First-principles data

Calculations on monoclinic FeCo2Pd2Pt (space group #8) with EAM (force field) (remark: doubtful: the cell and its end members may not have kept one structure) yield a mixing energy relative to FeCo2Pd3 and FeCo2Pt3 in the P3m1 structure of 9.309 meV atom⁻¹.